Computed values

* MoZrTaS6, 2D sheet, lattice parameters set to MoZrTaSe6 values: WC net magnetic moment μ 0.23 μ_B/atom
* CrTiCN [#160], lattice parameters set to VTiCN values: AM05 net magnetic moment μ 0.33 μ_B/atom
* MoMn [#166]: PW91 (remark: not the ground state) net magnetic moment μ 0.77 μ_B/atom
* LiMg6MnO8 [#123], biaxial ε∥ = +2%, (100) plane: HSE06 hybrid DFT net magnetic moment μ 0.25 μ_B/atom